Simulation summary

HgBeTe2 (I-42d)
functional: G0W0@HSE06 with spin-orbit coupling
E<sub>inv</sub> (G0W0, negative for inverted bands): 1.92 eV
energy margin of the class assignment at the G0W0 level: 1.92 eV

HfAs2 (Pnma)
functional: G0W0@HSE06 with spin-orbit coupling
E<sub>inv</sub> (G0W0, negative for inverted bands): 0.16 eV
energy margin of the class assignment at the G0W0 level: 0.16 eV

tetragonal SrSn<sub>3</sub>Te<sub>4</sub> (P4/mmm, #123)
functional: G0W0@HSE06 with spin-orbit coupling
E<sub>inv</sub> (G0W0, negative for inverted bands): 0.37 eV
energy margin of the class assignment at the G0W0 level: 0.37 eV

rhombohedral CaSb<sub>2</sub>Te<sub>4</sub> (R-3m, #166)
functional: G0W0@HSE06 with spin-orbit coupling
E<sub>inv</sub> (G0W0, negative for inverted bands): 0.69 eV
energy margin of the class assignment at the G0W0 level: 0.69 eV

cubic cesium telluride (Fm-3m, #225)
functional: G0W0@HSE06 with spin-orbit coupling
E<sub>inv</sub> (G0W0, negative for inverted bands): 3.95 eV
energy margin of the class assignment at the G0W0 level: 3.95 eV

alpha-As2Te3 (C2/m)
functional: G0W0@HSE06 with spin-orbit coupling
E<sub>inv</sub> (G0W0, negative for inverted bands): 0.69 eV
energy margin of the class assignment at the G0W0 level: 0.69 eV

orthorhombic Rb<sub>2</sub>Th<sub>2</sub>Te<sub>5</sub> (Cmce, #64)
functional: G0W0@HSE06 with spin-orbit coupling
E<sub>inv</sub> (G0W0, negative for inverted bands): 0.70 eV
energy margin of the class assignment at the G0W0 level: 0.70 eV

trigonal Ge<sub>3</sub>Te<sub>4</sub> (P-3m1, #164)
functional: G0W0@HSE06 with spin-orbit coupling
E<sub>inv</sub> (G0W0, negative for inverted bands): 0.00 eV
energy margin of the class assignment at the G0W0 level: 0.00 eV

rhombohedral Ge<sub>5</sub>Te<sub>6</sub> (R-3m, #166)
functional: G0W0@HSE06 with spin-orbit coupling
E<sub>inv</sub> (G0W0, negative for inverted bands): -0.38 eV
energy margin of the class assignment at the G0W0 level: 0.38 eV

tetragonal Ga<sub>4</sub>SnSb<sub>2</sub>Te (I-42m, #121)
functional: G0W0@HSE06 with spin-orbit coupling
E<sub>inv</sub> (G0W0, negative for inverted bands): 0.69 eV
energy margin of the class assignment at the G0W0 level: 0.69 eV

Y2PbTe (I41/amd)
functional: G0W0@HSE06 with spin-orbit coupling
E<sub>inv</sub> (G0W0, negative for inverted bands): 0.35 eV
energy margin of the class assignment at the G0W0 level: 0.35 eV

Ca3SbBO3 (P63/mmc)
functional: G0W0@HSE06 with spin-orbit coupling
E<sub>inv</sub> (G0W0, negative for inverted bands): 3.73 eV
energy margin of the class assignment at the G0W0 level: 3.73 eV